When an O atom (bonded to 1 In, 1 Ga and 1 Zn; to 1 In, 1 Ga and 2 Zn without the defect; 2.90 Å from the defect) at interstitial H (charge -1; as a hydroxyl; nearest metals Zn at 2.3 Å, Zn at 2.3 Å, Zn at 2.5 Å, In at 2.6 Å and Ga at 2.7 Å) in amorphous In-Ga-Zn oxide (In:Ga:Zn = 5:1:6) is calculated with LAK on r2SCAN geometries (remark: such values missed their lab check; a learned potential made the glass; it may ionize in a larger cell; metals trap two of the electrons, and in HSE06 such forms are almost never as stable as charge +1; includes a lasting rearrangement of the glass), the C_Q (e²qQ/h) of ¹⁷O is 4.76 MHz.

We ran HSE06 on r2SCAN geometries on an O atom (bonded to 1 In, 1 Ga and 1 Zn at 1.84 to 2.05 Å) in amorphous In-Ga-Zn oxide (In:Ga:Zn = 1:3:6) (defect-free, quenched sample 2) (remark: such values missed their lab check; a learned potential made the glass) and found that its C_Q (e²qQ/h) of ¹⁷O is 5.64 MHz.

When an O atom (bonded to 1 In and 2 Ga at 1.86 to 2.23 Å) in low-density a-InGaZnO₄ (ρ = 4.75 g/cm³) (no defects, quench #2) is calculated with LAK on r2SCAN geometries (remark: such values missed their lab check; a learned potential made the glass), the C_Q (e²qQ/h) of ¹⁷O is 3.86 MHz.

We ran HSE06 on r2SCAN geometries on an O atom (bonded to 3 Ga; 2.74 Å from the defect) at interstitial H (charge +1; as a hydroxyl; nearest metals Ga at 2.4 Å, Ga at 2.6 Å, Ga at 2.6 Å, Ga at 3.1 Å and Ga at 3.4 Å) in Ga₂O₃ in the amorphous state (remark: such values missed their lab check; a learned potential made the glass; includes a lasting rearrangement of the glass) and found that its C_Q (e²qQ/h) of ¹⁷O is 5.03 MHz.